Simulation summary

DFT-LDA gives Pt2Pd3Ge2Si3 (P3m1, #156) (under 2.5 GPa pressure) a calculated bandgap energy of 0.00 eV.
PBEsol+SOC predicts that L12 LaPd3 (Pm-3m, #221) has a D(E) averaged from about 0.2 eV below to about 0.2 eV above E_F of 0.253 states/eV per atom and a mean carrier speed at the Fermi energy of 7.214 10⁵ m/s.
PET-OMAD-S (machine-learned potential) gives Ba3ZrTi2O9 (Amm2) (+2% biaxial strain in the (001) plane, other dimensions held) an energy difference ΔE with respect to the unstrained lattice of 11.44 meV per atom and a half-trace of the in-plane stress tensor (compression negative) of 6.522 GPa.
DFT-LDA predicts that InGa3Al2N6 (Cm, #8) (biaxially strained by +2% in the (001) plane) has a calculated bandgap energy of 1.66 eV.
HSE06@PBE predicts that HfO2 (P42/nmc) (+2% biaxial strain in the (001) plane, other dimensions held) has a calculated bandgap energy of 6.25 eV. Measurements on unstrained HfO2 (monoclinic, P21/c) find a band gap of 6.0 eV (approximate).
GGA-PBEsol gives IrCu (R-3m, #166) (initialized in the C2/m phase) (remark: doubtful) a D(E) averaged from about 0.2 eV below to about 0.2 eV above E_F of 1.107 states/eV per atom and a relative energy E_rel vs. the CuPt-type polymorph of -10.10 meV per atom.
DFT-LDA predicts that ordered Cd0.5Zn0.5Br2 (P2/m, #10) (remark: doubtful) has a hole effective mass (harmonic mean over directions) of 1.169 m_e.
PET-OMAD-S (machine-learned potential) gives Mg4GaSb (R-3m, #166) (remark: without LO-TO splitting) a highest phonon wavenumber at q = 0 (without LO–TO splitting) of 258 1/cm.
PBEsol+D3(BJ) predicts that Cd2Bi2S4IBr (Cm, #8) (biaxially strained by +2.4% in the (001) plane) has a calculated bandgap energy of 1.51 eV.
r²SCAN+D3(BJ) gives ordered Hf0.5Ti0.5S2 (P3m1, #156) an E_f of -1.71 eV/atom.
r²SCAN gives VW3 (Cmmm) (+2.4% biaxial strain in the (010) plane) a V/N of 15.7 Å3/atom.
SevenNet-0 (machine-learned potential) gives Cd2HgTe3 (I-4m2, #119) a wavenumber of the lowest-lying optical phonon at the Brillouin zone centre (negative if imaginary) of 25.15 1/cm.